Computed values

Compound, Symmetry, Case, Theory, Remark, Theoretical bandgap energy [eV], measured
4H hexagonal Ag, -, -, SCC-DFTB (tight binding), -, 0.00, "Ag (phase not stated): band gap = 0 eV (a metal, no gap)"
CeFeSi2, Cmcm, -, HISS, -, 0.00, -
Ir2Rh4Al3Cd3, Pmmm, -, HSE03+SOC, -, 0.00, -
Hg2CdTe3, P-3m1, -, HISS, -, 0.00, -
AgInGeSe4, I-4, -, GAM, -, 1.00, AgInGeSe4 (tetragonal): band gap = 1.58 eV
ε-Bi2O3, -, "[100] axis strained by +2%, remaining dimensions unchanged", GW (G0W0@r2SCAN), -, 3.25, unstrained Bi2O3 (P21/c): band gap = 2.9 eV
SnMn2SeS2, C2/m, -, HISS, not the ground state, 0.00, -
C9H8ClNO3, P-1, under an applied pressure of 1.5 GPa, GW (G0W0@r2SCAN), -, 5.33, -